{"compound": "gas-phase dissociation CF3COMe → CF3CO + CH3", "system": "parent molecule: 1,1,1-trifluoroacetone", "method": "B2GP-PLYP-D3(BJ)//ωB97X-D3(BJ)", "remark": "not checked against measurements", "bond dissociation energy at 0 K [eV]": 3.70}
{"compound": "4H-SiC(0001) with one OH bonded to every surface silicon atom", "system": "etch step (*C)3Si(OH) + HCl(g) → (*C)3SiCl + H2O(g) (HCl replacing OH), supercell cross-section 0.98 nm²", "method": "RPBE//r2SCAN+rVV10", "remark": "not checked against measurements; on the hexagonally stacked one of this polytype's two terraces", "energy change on adsorption of the intact reactant (negative if bound) [eV]": 0.01, "ΔE (separated reactants → separated products) [eV]": 0.51, "ΔE (separated reactants → adsorbed products) [eV]": 0.41, "desorption energy E_des of the volatile product [eV]": 0.09}
{"compound": "bare monoclinic HfO2(001) substrate", "system": "ordered monolayer of the alcohol C18H38O (R-OH → RO* + H*, R = octadecyl, H* on a surface anion), coverage 2.53 molecules nm⁻², 2 per surface cell", "method": "r2SCAN+rVV10 on rev-vdW-DF2 geometries", "remark": "not checked against measurements", "per-molecule reaction energy ΔE_r (from the uncoated surface and gaseous reactant, ΔE_r < 0 favorable) [eV]": -3.89}
{"compound": "beta-gallium oxide", "system": "tellurium on the oxygen site (TeO), O site surrounded by 3 Ga atoms averaging 1.91 Å away, m_tot(q = +2) = 0 μB, m_tot(q = +1) = 1 μB", "method": "HSE", "remark": "one charge is never the lowest (negative U)", "configuration coordinate displacement ΔQ for the +2/+1 transition [amu^½ Å]": 4.74, "largest atomic displacement between the +2 and +1 charge states [angstrom]": 0.60}